Simulation summary

Crystal	Space group	Case	Functional	Remark	Result
orthorhombic YF$_{3}$	-	yttrium self-interstitial	HSE06 hybrid DFT	-	emission width at 300 K (hole capture at charge +2) 0.81 eV
tetragonal KNa$_{2}$CuO$_{2}$ (100)	I4mm	KNa$_{2}$CuO$_{2}$-terminated, with KNa$_{2}$CuO$_{2}$ beneath, from the bulk band edges	HSE06 hybrid DFT	-	electron affinity 0.61 eV
orthorhombic ScAsS$_{3}$	Pnma	nickel on the scandium site	HSE06 hybrid DFT	-	transition level above valence band (+1/0) 0.35 eV; transition level below conduction band (+1/0) 1.24 eV; transition level above valence band (0/-1) 0.65 eV; transition level below conduction band (0/-1) 0.94 eV
orthorhombic MnF$_{5}$ (021)	Pnma	terminated by half a plane of F, with F, 2 F, Mn, 2 F, half a plane of F and F beneath	r2SCAN+rVV10	The electron affinity lies outside the usual range, so it may be wrong	outer atoms move out from slab middle (F) -0.66 Å
hexagonal Tb$_{3}$WO$_{6}$(BO$_{3}$)	P6$_{3}$	missing terbium atom, in the growth that favours it most	r2SCAN with HSE06 band edges	further charges may be stable	formation energy with Fermi level at valence band top (charge +2) 2.98 eV; formation energy with Fermi level at valence band top (charge +1) 4.41 eV; formation energy with Fermi level at valence band top (charge 0) 5.94 eV; formation energy with Fermi level at valence band top (charge -1) 7.43 eV; formation energy with Fermi level at valence band top (charge -2) 9.02 eV; formation energy with Fermi level at valence band top (charge -3) 11.11 eV
rhombohedral Sr$_{4}$PdO$_{6}$ (10$\bar{1}$1)	R$\bar{3}$c	O-terminated, with 2 Sr beneath, from the bulk band edges	r2SCAN meta-GGA	-	ionization energy 3.37 eV
orthorhombic SrSc$_{2}$S$_{4}$ (001)	Pnma	S-terminated, with Sr beneath	r2SCAN meta-GGA	-	surface energy 0.79 J/m²
triclinic ZnVO$_{3}$ (01$\bar{2}$)	P$\bar{1}$	terminated by 2 O, with ZnV, 2 O and VO$_{2}$ beneath	r2SCAN meta-GGA	-	surface energy 1.08 J/m²
chalcopyrite CuGaTe2	I-42d	Cu on Ga's site, in the growth that favours it most	r2SCAN+rVV10 with HSE06 band edges	further charges may be stable	formation energy with Fermi level at valence band top (charge 0) 0.72 eV; formation energy with Fermi level at valence band top (charge -1) 0.83 eV; formation energy with Fermi level at valence band top (charge -2) 1.24 eV
cubic Ru$_{9}$Zn$_{7}$Sb$_{8}$	Fm$\bar{3}$m	single manganese impurity atom	r2SCAN meta-GGA	it replaces Zn; with a chemical potential of -0.28 eV for the replaced atom	heat of solution from its element -0.56 eV
tetragonal Sr$_{2}$Pt$_{3}$ZnGe$_{4}$ (100)	P$\bar{4}$m2	SrPtZnGe$_{2}$-terminated, with SrPt$_{2}$Ge$_{2}$ beneath	r2SCAN meta-GGA	-	work function 3.92 eV
SrW$_{x}$Cr$_{1-x}$O$_{4}$ (x = 0.25)	I4$_{1}$/a	random mixed crystal	HSE06 hybrid DFT	-	gaps to the conduction edge at other points (near k = (0.36, 0.54, 0)) 4.26 eV